Simulation summary

Hf(10-11) on BeTe(110) | r2SCAN+rVV10 | closest atomic contact across the interface 2.57 angstrom | interface dipole 0.0413 eV
YGa2(0001) on Yb3Si5(10-10), fit 2 | r2SCAN+rVV10 | W_sep 3.01 J/m2 | closest atomic contact across the interface 2.99 angstrom
I4/mcm Cr5B3(001) on P-43m Cu3VSe4(100) | r2SCAN+rVV10 | closest atomic contact across the interface 2.45 angstrom | interface dipole -0.542 eV
Re(0001)/ML TiS3 junction | r2SCAN+rVV10 with HSE06 band edges (remark: the sheet didn't stay whole; this method failed a lab check: a barrier's change between two contacts, against spectra) | E_c − E_F at the interface 0.0537 eV | E_F − E_v at the interface 1.06 eV
CsH(100)/BaAu2P4(001) | r2SCAN+rVV10 with HSE06 band edges | valence-band offset (film minus the substrate) -0.804 eV | conduction-band offset (film minus the substrate) 1.65 eV
Sn(100) on Cu6Sn5(110), fit 2 | r2SCAN+rVV10 | W_sep 1.41 J/m2 | closest atomic contact across the interface 2.60 angstrom | work function of the film minus that of the substrate -0.173 eV
Te(10-10)/BaSb2O6(11-20) | r2SCAN+rVV10 with HSE06 band edges | valence-band offset (film minus the substrate) 3.56 eV | conduction-band offset (film minus the substrate) -0.892 eV
TiN(100) on Rb2HgO2(001) | r2SCAN+rVV10 | closest atomic contact across the interface 1.70 angstrom | interface dipole -0.272 eV
Au(110) on ScAlN2(010) [wurtzite (10-10)], fit 3 | r2SCAN+rVV10 (remark: this method failed a lab check: work of separation) | W_sep 1.88 J/m2
BaWO4(001)/InP(100) | r2SCAN+rVV10 with HSE06 band edges | valence-band offset (film minus the substrate) -3.78 eV | conduction-band offset (film minus the substrate) 1.05 eV
Ti(11-20)/ML GaTe junction | r2SCAN+rVV10 with HSE06 band edges (remark: the sheet didn't stay whole; this method failed a lab check: a barrier's change between two contacts, against spectra) | E_c − E_F at the interface 1.20 eV | E_F − E_v at the interface 0.922 eV
TiSi2(111) [Fddd] on LaRhO3(001) | r2SCAN+rVV10 (remark: this method failed a lab check: work of separation) | W_sep 2.68 J/m2